Computed values

compound & space group & method & result \\
\hline
Co-åkermanite (Ca2CoSi2O7) & - & r²SCAN+U & hole mass (in the ab plane) 16 m_e \\
La3PdGa3 & C2/m & r2SCAN meta-GGA & resistivity times mean free path along worst axis 57.1 ×10⁻¹⁶ Ω m² \\
SrCr3Ti4O12 & Im-3 & r²SCAN+U & highest NQR line (O) 0.401 MHz \\
Sc2GeTe & R-3m & r2SCAN meta-GGA & states at the Fermi level per eV per atom of its element (Sc 3d) 0.17; states at the Fermi level per eV per atom of its element (Ge 4s) 0.00; states at the Fermi level per eV per atom of its element (Ge 4p) 0.095; states at the Fermi level per eV per atom of its element (Te 5s) 0.00; states at the Fermi level per eV per atom of its element (Te 5p) 0.064 \\
Li3Cd2RuO6 & C2/m & r2SCAN meta-GGA & volume 10.9 Å³/atom \\
Ba(BF4)2 & R-3m & r2SCAN meta-GGA & hole mass (in the ab plane) 8.1 m_e; hole mass (along c) 6.4 m_e \\
C10H11Cl2N3Pd & P-1 & r²SCAN+rVV10 & nearest neighbours (C–H) 1.08 Å; nearest neighbours (C–N) 1.34 Å; nearest neighbours (Pd–C) 1.95 Å; nearest neighbours (Pd–Cl) 2.33 Å \\
Hf3Ni7As4 & C2/m & r2SCAN meta-GGA & states at Fermi level with spin-orbit coupling 0.44 per eV per atom \\